Calculated properties

AlN(0001), with three F for every four top Al atoms, surface F atom (bonded to Al; 0.1 Å below the adsorbate-free surface's top heavy atom; F-Al 1.67 Å; one of 3 alike) beside intact adsorbed SiMe3Cl, coverage 1.00 per nm² by PBEsol ΔSCF on r2SCAN+rVV10 geometries (remark: its lab check passed, but had no case like this; the slab has an unscreened polarization field; the slab's own field lowers the top's lines by roughly 0.55 eV against the substrate's; at best metastable, as a reacted form is lower; a bond of the surface opens) -> core-level F 1s binding energy (from the vacuum level of the adsorbate-free surface, calibrated to one measured line) 690.45 eV
(2×1)-reconstructed Ge(100) surface with one Ge–OH and one Ge–H per dimer, all Ge–OH on the same side of the row, F atom (in F2N; bonded to N; one of 2 alike) of reacted NF3 (split into F2N (on Ge) and F (on Ge)), adsorbed at an areal density of 0.78/nm² by HSE06 ΔSCF on r2SCAN+rVV10 geometries (remark: other products may be lower; less sure, as electrons probably drifted into a level that the hole pulls down) -> core-level F 1s binding energy (from the vacuum level of the adsorbate-free surface, calibrated to one measured line) 690.82 eV
monoclinic HfO₂(1̄11) fluorinated to 18.3 F atoms/nm², surface F atom (bonded to Hf; 0.5 Å below the adsorbate-free surface's top heavy atom) beside intact adsorbed ZnEt2, adsorbed at an areal density of 0.76/nm² by r2SCAN ΔSCF on r2SCAN+rVV10 geometries (remark: its lab check passed, but had no case like this; the surface is metastable, as it has a lower form; a bond of the surface opens) -> core-level F 1s binding energy (from the vacuum level of the adsorbate-free surface, calibrated to one measured line) 691.10 eV